Simulation summary

compound & space group & method & formation energy [eV per atom] \\
\hline
Zn2InAlO5 & P63/mmc & SevenNet-l3i5 (machine-learned potential) & -1.91 \\